r2SCAN meta-GGA predicts that Nb2WHTe6 [Cm] has an E_f of -0.40 eV/atom.
r2SCAN meta-GGA gives Ac4Pd11Cu [I4/mmm, No. 139] an E_f of -0.69 eV/atom.
r2SCAN+rVV10 gives Hg3CdSe [P4/nmm, No. 129] an E_f of -0.15 eV/atom.
r2SCAN meta-GGA gives RuBeGe [P4/nmm, No. 129] an E_f of -0.18 eV/atom.
r2SCAN meta-GGA gives CeCu2P2 [P-3m1, No. 164] an E_f of -0.86 eV/atom.
r2SCAN+rVV10 gives RbPb3O3F3 [R3, No. 146] an E_f of -1.81 eV/atom.
HSE06 hybrid DFT predicts that Cs3AlCl6 [Fm-3m, No. 225] has an E_f of -1.96 eV/atom.
r2SCAN+U gives Li2FeO3 [C2/m, No. 12] an E_f of -1.82 eV/atom.
r2SCAN meta-GGA predicts that ScMnRh2 [Fm-3m] has an E_f of -0.78 eV/atom.
r2SCAN+rVV10 predicts that RbPS2Cl2 [C2/c] has an E_f of -0.99 eV/atom.
r2SCAN meta-GGA gives Pd2AuH2 [Imm2] an E_f of -0.05 eV/atom.
HSE06 hybrid DFT gives GaAlP2N4 [P1, No. 1] an E_f of -0.59 eV/atom.
r2SCAN+rVV10 gives BaCdTe2 [Pnma, No. 62] an E_f of -1.28 eV/atom.
GGA-PBEsol predicts that ZrSiSe [P4/nmm, No. 129] has an E_f of -1.18 eV/atom.
r2SCAN meta-GGA predicts that Mg2PdB2 [R-3m] has an E_f of -0.29 eV/atom.
r2SCAN+rVV10 gives NaGaTeSe [Cc, No. 9] an E_f of -0.84 eV/atom.
r2SCAN meta-GGA gives Ba3Lu2MoO9 [P-3m1, No. 164] an E_f of -3.21 eV/atom.
r2SCAN+rVV10 predicts that Ba4(O2)Br6 [P42/nmc] has an E_f of -2.37 eV/atom.
r2SCAN meta-GGA predicts that SrCaAu2 [Fm-3m] has an E_f of -0.77 eV/atom.
HSE06 hybrid DFT gives ZnS [P42/mnm, No. 136] an E_f of -0.93 eV/atom. In experiments on ZnS (phase not stated), the formation enthalpy is -48.5 kcal/mol (298 K).
r2SCAN+rVV10 predicts that NaTl2CuI4 [I-42m] (no spin) has an E_f of -0.74 eV/atom.
GGA-PBEsol predicts that C2HN3 [Cmc21, No. 36] has an E_f of 0.09 eV/atom.
r2SCAN meta-GGA predicts that Ba2CuRhN2 [C2/c, No. 15] has an E_f of -0.43 eV/atom.
r2SCAN+D4 gives ZnGeCl4 [P21/m, No. 11] an E_f of -1.11 eV/atom.